Calculated properties

formula & case & theory & remark & segregation energy relative to the film midplane, with E$_{seg}$ < 0 meaning segregation is favourable [eV per Zn] \\
\hline
freestanding Hf$_{0.5}$Zr$_{0.5}$O$_{2}$ membrane with (001) faces and 6 cation layers, derived from the monoclinic P21/c polymorph & Hf and Zr in alternate planes, 2×1 cell, bare, doped with 1 Zn for Hf and 1 O vacancy per 53 Å² cell, dopants in the outermost cation layer at the face with the lower vacuum level before doping & LDA on r2SCAN+rVV10 geometries & the same calculation in r2SCAN+rVV10 missed its lab check & -2.015 \\